Computed values

With r2SCAN+U+rVV10, we obtain for RbCoFe₂Br₈ (rubidium cobalt iron bromide) (space group P1, no. 1) an unsigned quadrupole coupling constant (QCC) of Co of 79.3 MHz and a highest ν_NQR(Co) of 17.0 MHz.

Calculations on YCu₂Al intermetallic (space group R-3m, no. 166) with r²SCAN yield an electric field gradient (EFG) Vzz at yttrium nuclei of -1.97 ×10²¹ V/m², an EFG asymmetry parameter η at the Y site of 0.00, an electric field gradient (EFG) Vzz at copper nuclei of 5.73 ×10²¹ V/m², an EFG asymmetry parameter η at the Cu site of 0.00, an unsigned quadrupole coupling constant (QCC) of Cu of 30.5 MHz and a highest ν_NQR(Cu) of 15.2 MHz.